Zr2CoNi (P2_1/m), -0.5% biaxial strain parallel to (001) / DFT (r2SCAN) / maximum first-shell Co–neighbour separation r_max: 2.791 Å / strain perpendicular to the (001) plane: 0.703 %